Crystal  Functional  Remark  Dissociation energy at 0 K [eV]
gas-phase dissociation WCp2H⁻ → WCpH⁻ + Cp  ωB97M-V//ωB97X-D3(BJ)  not checked against measurements  5.14
the gas-phase dissociation MoCp(CO)⁻ → Mo(CO)⁻ + Cp  ωB97M-V//ωB97X-D3(BJ)  not checked against measurements; a ground state's spin is unsure; spin-contaminated  4.03